Computed values

•N≡Ga2Al dangling bond with an added F, near the interface of Si₃N₄ on polar-face Al₀.₂₅Ga₀.₇₅N, 1.1 Å deep in Al₀.₂₅Ga₀.₇₅N, interface 2, N-face (0001̄) Al₀.₂₅Ga₀.₇₅N/Si₃N₄; DFT (r2SCAN) (remark: one site in one model; the site was built around H, so may be tight; a lower structure may be missing; the passivant doesn't stay bonded at the defect; the defect moves or rebonds away from this site; its depth differs with its charge; not checked against measurements); energy change upon passivation, with atoms supplied by or released as F₂ molecules and the Fermi energy at the center of the Al₀.₂₅Ga₀.₇₅N bandgap (negative when exothermic): -2.48 eV; HF-based passivation reaction energy with 1/2 H₂ by-product (negative if exothermic), Fermi energy at mid-gap of Al₀.₂₅Ga₀.₇₅N: 0.34 eV